{"compound": "HfTa3O8", "space_group": "R-3", "system": "at 1.5 GPa", "method": "PBE", "calculated VBM–CBM gap [eV]": 0.00}